DFT results

HSE06-D3(BJ)//r²SCAN+rVV10 run on fluorinated (10-10) facet of wurtzite-phase ZnO carrying 11.9 F per square nanometre, reaction Zn* + 2 F* + DME(g) → Zn vacancy + ZnF2(DME)(g) (DME = 1,2-dimethoxyethane) at a top Zn atom (originally bonded to 4 F and 1 O), 1.34 nm² surface cell (remark: not checked against measurements; the surface is metastable, as it has a lower form) finished: overall reaction energy per removed atom = 1.57 eV
r²SCAN+rVV10 run on fluorinated monoclinic HfO2(-111), with 18.3 F per nm², reaction Hf* + 4 F* + HBr(g) → Hf vacancy + HfF3Br(g) + HF(g) at a top Hf atom (originally bonded to already come out onto the surface, 6.3 Å from its site, and has 6 F), in a rebuilt form of the surface, 1.31 nm² cell (remark: this method missed its lab check on which materials etch; the surface has many rebuilt forms, and lower ones may exist; the surface is metastable, as it has a lower form) finished: overall reaction energy per removed atom = 3.03 eV
RPBE//r²SCAN+rVV10 run on fluorine-terminated m-ZrO2(-111) with a F surface density of 18.0 nm⁻², reaction Zr* + 4 F* + HCOOH(g) → Zr vacancy + ZrF3(HCOO)(g) + HF(g) at a top Zr atom (originally bonded to already come out onto the surface, 6.4 Å from its site, and has 6 F), on a reconstructed surface, cell area 1.33 nm² (remark: r2SCAN+rVV10 missed its lab check on which materials etch; the surface has many rebuilt forms, and lower ones may exist; the surface is metastable, as it has a lower form) finished: overall reaction energy per removed atom = 1.34 eV
RPBE//r²SCAN+rVV10 run on bulk solid LaCl3 (P63/m), etch reaction LaCl3(s) + 3 Hhfac(g) → La(hfac)3(g) + 3 HCl(g) (remark: only r2SCAN+rVV10 has a lab check's verdict) finished: overall reaction energy per removed atom = 0.67 eV
r²SCAN+rVV10 run on bulk solid InF3 (R-3c), etch reaction InF3(s) + CH3OH(g) → InF2(OCH3)(g) + HF(g) finished: overall reaction energy per removed atom = 3.96 eV
rev-vdW-DF2//r²SCAN+rVV10 run on bulk solid AlF3 (R-3c), etch reaction AlF3(s) + 2 Hdmae(g) → AlF(dmae)2(g) + 2 HF(g) (dmae = 2-dimethylaminoethoxide) (remark: only r2SCAN+rVV10 has a lab check's verdict) finished: overall reaction energy per removed atom = 1.96 eV
RPBE//r²SCAN+rVV10 run on CuCl2(001) surface, reaction Cu* + 2 Cl* + CO(g) → Cu vacancy + CuCl2(CO)(g) at a top Cu atom (originally bonded to 4 Cl), 1.67 nm² surface cell (remark: not checked against measurements; a lower magnetic state may exist; its electronic state is in doubt) finished: overall reaction energy per removed atom = 0.81 eV
RPBE//r²SCAN+rVV10 run on 5-fold site on the ScF3(100) surface, reaction Sc* + 3 F* + pyridine(g) → Sc vacancy + ScF3(py)(g) (py = pyridine) at a top Sc atom (originally bonded to 5 F), 1.62 nm² surface cell (remark: not checked against measurements; the vacancy's form may be peculiar to r2SCAN+rVV10) finished: overall reaction energy per removed atom = 3.39 eV
RPBE//r²SCAN+rVV10 run on bulk SnF4 (I4/mmm), etch reaction SnF4(s) + 2 PMe3(g) → SnF4(PMe3)2(g) (remark: only r2SCAN+rVV10 has a lab check's verdict) finished: overall reaction energy per removed atom = -1.37 eV
HSE06-D3(BJ)//r²SCAN+rVV10 run on β-ZrF4 (100) facet, reaction Zr* + 4 F* + 4 SiCl4(g) → Zr vacancy + ZrCl4(g) + 4 SiFCl3(g) at a top Zr atom (originally bonded to 6 F), 1.54 nm² surface cell (remark: r2SCAN+rVV10 missed its lab check on which materials etch) finished: overall reaction energy per removed atom = 1.92 eV
rev-vdW-DF2//r²SCAN+rVV10 run on amorphous Al2O3 with 7.2 F per nm², reaction Al* + 3 F* + 2 Zn(C2H5)2(g) → Al vacancy + AlF(C2H5)2(g) + 2 ZnF(C2H5)(g) at a top Al atom (originally bonded to 2 O and 2 F), 1.11 nm² cell (remark: r2SCAN+rVV10 missed its lab check on which materials etch; one patch of a glass that a learned potential made; the surface is metastable, as it has a lower form) finished: overall reaction energy per removed atom = 4.04 eV
rev-vdW-DF2//r²SCAN+rVV10 run on bulk solid HfF4 (C2/c), etch reaction HfF4(s) + HNMe2(g) → HfF3(NMe2)(g) + HF(g) (remark: only r2SCAN+rVV10 has a lab check's verdict) finished: overall reaction energy per removed atom = 3.03 eV
ωB97M-V//r²SCAN+rVV10 run on AgCl(100), reaction Ag* + Cl* + CH4(g) → Ag vacancy + Ag(CH3)(g) + HCl(g) at a top Ag atom (originally bonded to 4 Cl), 1.81 nm² cell (remark: r2SCAN+rVV10 missed its lab check on which materials etch; the whole slab distorted, so it may not be the real surface) finished: overall reaction energy per removed atom = 4.79 eV
HSE06-D3(BJ)//r²SCAN+rVV10 run on fluorinated β-Ga2O3(010), with 11.6 F per nm², reaction Ga* + 3 F* + HNMe2(g) → Ga vacancy + GaF2(NMe2)(g) + HF(g) at a top Ga atom (originally bonded to 3 F and 2 O), 1.37 nm² cell (remark: r2SCAN+rVV10 missed its lab check on which materials etch; the surface is metastable, as it has a lower form) finished: overall reaction energy per removed atom = 4.54 eV
rev-vdW-DF2//r²SCAN+rVV10 run on bulk solid CoCl2 (R-3m), etch reaction CoCl2(s) + 2 H2(g) → CoH2(g) + 2 HCl(g) (remark: only r2SCAN+rVV10 has a lab check's verdict) finished: overall reaction energy per removed atom = 5.15 eV
r²SCAN+rVV10 run on 5-fold site on the GaF3(01-12) surface, reaction Ga* + 3 F* + TMEDA(g) → Ga vacancy + GaF3(TMEDA)(g) (TMEDA = tetramethylethylenediamine) at a top Ga atom (originally bonded to 5 F), 2.01 nm² surface cell (remark: not checked against measurements) finished: overall reaction energy per removed atom = 2.39 eV